Computed values

At the r2SCAN+rVV10 level, Cs2NdScS4 [P2/c] shows a ρ of 4.29 g/cm^3 and an energy above the convex hull of competing phases of 24 meV/atom.
At the r2SCAN+D4 level, P15 S2 [Pc, #7] shows a ρ of 2.44 g/cm^3 and an energy above the convex hull of competing phases of 34 meV/atom.
At the r2SCAN+rVV10 level, Sr7Sn10As12 [C2/m] shows a ρ of 5.52 g/cm^3, an energy above the convex hull of competing phases of 6 meV/atom, an atomization energy per atom of 3.68 eV per atom and a N(E<sub>F</sub>) of 0.05 per eV per atom.
According to r²SCAN, Ge6 Pt11 [Imm2, #44] has a ρ of 15.63 g/cm^3, an energy above the convex hull of competing phases of 60 meV/atom, an atomization energy per atom of 5.42 eV per atom and a N(E<sub>F</sub>) of 0.21 per eV per atom.
According to r²SCAN, CsGaH3 [P-1] has a ρ of 3.44 g/cm^3, an energy above the convex hull of competing phases of 3 meV/atom and an atomization energy per atom of 2.40 eV per atom.
According to r²SCAN, Co8Zn3Ge5 [Pm-3m] has a ρ of 9.21 g/cm^3, an energy above the convex hull of competing phases of 88 meV/atom, an atomization energy per atom of 3.85 eV per atom and a N(E<sub>F</sub>) of 0.39 per eV per atom.
According to r²SCAN, In1 Nd1 Ni4 [F-43m, #216] has a ρ of 9.23 g/cm^3, an energy above the convex hull of competing phases of 18 meV/atom and a N(E<sub>F</sub>) of 0.61 per eV per atom.
At the r²SCAN level, KTaN2 [R-3m] shows a ρ of 7.53 g/cm^3, an energy above the convex hull of competing phases of 102 meV/atom and an atomization energy per atom of 5.61 eV per atom.
According to r²SCAN, Cs2WSiN4 [F-43m] has a ρ of 6.23 g/cm^3 and an atomization energy per atom of 5.04 eV per atom.
According to r²SCAN, zincblende Ge<sub>0.5</sub>Si<sub>0.5</sub> [F-43m, #216] has a ρ of 3.92 g/cm^3, an energy above the convex hull of competing phases of 13 meV/atom and an atomization energy per atom of 4.26 eV per atom.
According to r²SCAN, As6 Sn5 [P-3m1, #164] has a ρ of 6.00 g/cm^3, an energy above the convex hull of competing phases of 40 meV/atom, an atomization energy per atom of 3.08 eV per atom and a N(E<sub>F</sub>) of 0.14 per eV per atom.
According to r²SCAN, Ba1 P2 Th1 [R-3m, #166] has a ρ of 5.96 g/cm^3, an energy above the convex hull of competing phases of -55 meV/atom and an atomization energy per atom of 5.28 eV per atom.
At the r2SCANh level, Au1 Ba1 Sb1 [F-43m, #216] shows a ρ of 7.86 g/cm^3 and an energy above the convex hull of competing phases of 282 meV/atom.
At the r²SCAN level, Al2 Bi1 Sb1 [P-4m2, #115] shows a ρ of 5.19 g/cm^3, an energy above the convex hull of competing phases of 5 meV/atom and an atomization energy per atom of 3.14 eV per atom.
According to r²SCAN, Cu2InGaSe4 [Pmn21] has a ρ of 5.63 g/cm^3, an energy above the convex hull of competing phases of 10 meV/atom and an atomization energy per atom of 3.45 eV per atom.
At the r2SCAN+rVV10 level, VSb2I2 [R-3m] shows a ρ of 5.51 g/cm^3, an energy above the convex hull of competing phases of 30 meV/atom and an atomization energy per atom of 3.17 eV per atom.
At the r²SCAN level, ordered CoGe<sub>0.5</sub>Si<sub>0.5</sub> [P2<sub>1</sub>, #4] shows a ρ of 8.06 g/cm^3, an energy above the convex hull of competing phases of 70 meV/atom, an atomization energy per atom of 4.72 eV per atom and a N(E<sub>F</sub>) of 0.19 per eV per atom.
According to r²SCAN, C2 Mo1 Zr1 [R-3m, #166] has a ρ of 7.62 g/cm^3, an energy above the convex hull of competing phases of 103 meV/atom, an atomization energy per atom of 7.12 eV per atom and a N(E<sub>F</sub>) of 0.31 per eV per atom.
At the r2SCAN+rVV10 level, Ag1 As1 F6 S16 [C2/c, #15] shows a ρ of 2.69 g/cm^3, an energy above the convex hull of competing phases of -19 meV/atom and an atomization energy per atom of 3.25 eV per atom.
According to r²SCAN, Bi1 Hg1 Nb5 Ta1 [Cmcm, #63] has a ρ of 10.65 g/cm^3, an energy above the convex hull of competing phases of 75 meV/atom, an atomization energy per atom of 5.33 eV per atom and a N(E<sub>F</sub>) of 0.83 per eV per atom.
At the r2SCAN+rVV10 level, Ag1 Al1 S1 Se1 [P1, #1] shows a ρ of 4.53 g/cm^3, an energy above the convex hull of competing phases of 8 meV/atom and an atomization energy per atom of 3.96 eV per atom.
According to r²SCAN, Se4 Ta3 [P6<sub>3</sub>/m, #176] has a ρ of 9.38 g/cm^3, an energy above the convex hull of competing phases of -5 meV/atom, an atomization energy per atom of 5.69 eV per atom and a N(E<sub>F</sub>) of 0.42 per eV per atom.
At the r²SCAN level, Bi1 K1 O2 [C2/c, #15] shows a ρ of 6.08 g/cm^3, an energy above the convex hull of competing phases of -42 meV/atom and an atomization energy per atom of 3.70 eV per atom.
At the r2SCAN+rVV10 level, Al1 Ga1 Mg1 Se2 Te2 [C2, #5] shows a ρ of 4.43 g/cm^3, an energy above the convex hull of competing phases of 45 meV/atom and an atomization energy per atom of 3.53 eV per atom.
According to r²SCAN, Cu4 Ga1 La1 [Cmmm, #65] has a ρ of 7.95 g/cm^3, an energy above the convex hull of competing phases of 8 meV/atom, an atomization energy per atom of 4.00 eV per atom and a N(E<sub>F</sub>) of 0.49 per eV per atom.
At the r²SCAN level, Co2Zr9S6 [P-62m] shows a ρ of 5.14 g/cm^3, an energy above the convex hull of competing phases of 159 meV/atom, an atomization energy per atom of 5.84 eV per atom and a N(E<sub>F</sub>) of 0.46 per eV per atom.
At the GGA-PBEsol level, TaNbC2 [P4/nmm] shows a ρ of 11.27 g/cm^3, an energy above the convex hull of competing phases of 15 meV/atom and a N(E<sub>F</sub>) of 0.34 per eV per atom.
According to r²SCAN, In1 O3 Sc1 [Ibca, #73] has a ρ of 5.50 g/cm^3, an energy above the convex hull of competing phases of 35 meV/atom and an atomization energy per atom of 5.81 eV per atom.
According to r²SCAN, C2 Hf1 V2 [R-3m, #166] has a ρ of 8.73 g/cm^3, an atomization energy per atom of 6.83 eV per atom and a N(E<sub>F</sub>) of 0.347 per eV per atom.
According to r2SCAN+rVV10, Ag1 In1 Mg1 Se3 [Cm, #8] has a ρ of 4.94 g/cm^3, an energy above the convex hull of competing phases of 24 meV/atom and an atomization energy per atom of 3.41 eV per atom.
At the r2SCAN+U level, Li2 O12 Pb1 W3 [P2/c, #13] shows a ρ of 7.72 g/cm^3 and an energy above the convex hull of competing phases of 16 meV/atom.
According to r²SCAN, Nb2 O7 Sn2 [Iba2, #45] has a ρ of 5.60 g/cm^3, an energy above the convex hull of competing phases of 89 meV/atom and an atomization energy per atom of 5.85 eV per atom.